Calculated properties

wurtzite gallium nitride in P63mc, #186, Zn_Ga–Be_Ga pair | DFT-r2SCAN | lowest calculated energy vs. the NN pair (charge -2, separation 4.5 Å) -0.14 eV
wurtzite aluminum nitride, Ti_Al–O_N pair | DFT-r2SCAN | lowest calculated energy vs. the NN pair (charge +2, separation 3.08 Å) -0.16 eV | lowest calculated energy vs. the NN pair (charge +2, separation 3.64 Å) -0.30 eV | lowest calculated energy vs. the NN pair (charge +2, separation 4.37 Å) -0.36 eV
cubic indium phosphide in F-43m, #216, S_P–Cd_In pair | DFT-r2SCAN | lowest calculated energy vs. the NN pair (charge 0, separation 4.9 Å) 0.28 eV
wurtzite ZnO in P63mc, Cl on O's site next to Cu on Zn's site | DFT-r2SCAN | lowest calculated energy vs. the NN pair (charge 0, separation 3.23 Å) 0.60 eV | lowest calculated energy vs. the NN pair (charge 0, separation 3.79 Å) 0.61 eV | lowest calculated energy vs. the NN pair (charge 0, separation 4.57 Å) 0.59 eV
monoclinic hafnium oxide, F_O–C_O pair | DFT-r2SCAN | lowest calculated energy vs. the NN pair (charge -1, separation 3.56 Å) 0.29 eV | lowest calculated energy vs. the NN pair (charge -1, separation 4.03 Å) 0.17 eV | lowest calculated energy vs. the NN pair (charge -1, separation 4.17 Å) 0.23 eV | lowest calculated energy vs. the NN pair (charge -1, separation 4.26 Å) 0.05 eV | lowest calculated energy vs. the NN pair (charge -1, separation 4.61 Å) 0.36 eV | lowest calculated energy vs. the NN pair (charge -1, separation 4.72 Å) 0.38 eV
4H-silicon carbide, Ga_Si–B_C pair | DFT-r2SCAN | lowest calculated energy vs. the NN pair (charge -2, separation 3.61 Å) -0.47 eV
cubic boron nitride, Vac_B–O_N pair | DFT-r2SCAN | lowest calculated energy vs. the NN pair (charge -2, separation 2.99 Å) 2.13 eV
diamond cubic silicon, B_Si–As_Si pair | DFT-r2SCAN | lowest calculated energy vs. the NN pair (charge 0, separation 3.85 Å) -0.01 eV | lowest calculated energy vs. the NN pair (charge 0, separation 4.52 Å) 0.05 eV | lowest calculated energy vs. the NN pair (charge 0, separation 5.45 Å) 0.09 eV
C in Fd-3m, N on C's site next to P on C's site | DFT-r2SCAN | lowest calculated energy vs. the NN pair (charge +2, separation 2.52 Å) 0.26 eV | lowest calculated energy vs. the NN pair (charge +2, separation 2.95 Å) 0.09 eV | lowest calculated energy vs. the NN pair (charge +2, separation 3.56 Å) -0.03 eV
cubic scandium oxide, Zr_Sc–N_O pair | DFT-r2SCAN | lowest calculated energy vs. the NN pair (charge 0, separation 3.68 Å) 0.37 eV | lowest calculated energy vs. the NN pair (charge 0, separation 3.9 Å) 0.38 eV | lowest calculated energy vs. the NN pair (charge 0, separation 4.16 Å) 0.39 eV | lowest calculated energy vs. the NN pair (charge 0, separation 4.17 Å) 0.40 eV | lowest calculated energy vs. the NN pair (charge 0, separation 4.18 Å) 0.39 eV | lowest calculated energy vs. the NN pair (charge 0, separation 4.2 Å) 0.39 eV